Formula, System, Functional, Remark, "Ga 2p3/2 BE (vs. E_vac of the adsorbate-free surface, one-point calibration to experiment) [eV]"
"OH-covered β-Ga2O3(010) (terminal hydroxyl density 5.8 nm⁻², bridging hydroxyl density 5.8 nm⁻²)", "surface Ga atom (bonded to 3 O, and to N of the adsorbate; 1.6 Å below the adsorbate-free surface's top heavy atom) beside the adsorbed product of the step OH* + N2H4 → NHNH2* + H2O, coverage 0.73 per nm²", PBEsol ΔSCF on r²SCAN+rVV10 geometries, "its lab check passed, but had no case like this; its calibration, in a metal, may not carry over; the product may have lower forms", 1122.17
hydroxylated SnO2(110) surface of rutile carrying 4.7 terminal plus 4.7 bridging OH per nm², "Ga atom (in CH4GaO; bonded to O and C, and to 2 O of the surface) of the adsorbed product of the step O-GaMe2* + H2O → O-GaMe(OH)* + CH4 (earlier: GaMe3 binds at O-H and loses Me as CH4), coverage 0.78 per nm²", r²SCAN ΔSCF on r²SCAN+rVV10 geometries, "its lab check passed, but had no case like this; its calibration, in a metal, may not carry over; the product may have lower forms", 1122.87
clean GaAs(110), "surface Ga atom (bonded to 3 As, and to N of the adsorbate; 0.2 Å below the adsorbate-free surface's top heavy atom) beside intact adsorbed HfCp(NMe2)3, coverage 0.74 per nm²", PBEsol ΔSCF on r²SCAN+rVV10 geometries, "its lab check passed, but had no case like this; its calibration, in a metal, may not carry over", 1121.54
"InGaZnO4 (amorphous, 6.9 surface OH per nm²)", "surface Ga atom (bonded to 3 O, and to N of the adsorbate; 1.5 Å below the adsorbate-free surface's top heavy atom) beside the adsorbed product of the step O-SnMe(NMe2)2* + H2O → O-SnMe(NMe2)(OH)* + HNMe2 (earlier: SnMe(NMe2)3 binds at O-H and loses NMe2 as HNMe2), coverage 0.86 per nm²", HSE06 ΔSCF on r²SCAN+rVV10 geometries, "its lab check passed, but had no case like this; one small patch, and a learned potential made the glass; the surface is metastable, as it has a lower form; its calibration, in a metal, may not carry over; the product may have lower forms", 1122.42
hydroxylated (111)-oriented slab of bixbyite In2O3 with 3.4 bridged OH groups per nm², "Ga atom (in C2H6Ga; bonded to 2 C, and to 2 O of the surface) of the adsorbed product of the step O-H* + GaMe3 → O-GaMe2* + CH4, coverage 0.56 per nm²", HSE06 ΔSCF on r²SCAN+rVV10 geometries, "its lab check passed, but had no case like this; its calibration, in a metal, may not carry over; the product may have lower forms", 1121.08